Y3Fe2Co7 in R-3m by r2SCAN meta-GGA -> net magnetization 1.18 μB per atom